DFT results

ZrTiPb₂O₆ (space group P4/mmm, No. 123) was studied in DFT-r2SCAN, where its volume per atom equals 13 Å3/atom.
Within DFT (LDA), AuSb₂GaTe₅ (space group P3m1, No. 156) is found to have a DOS within ~0.4 eV of EF of 0.437 states/eV per atom.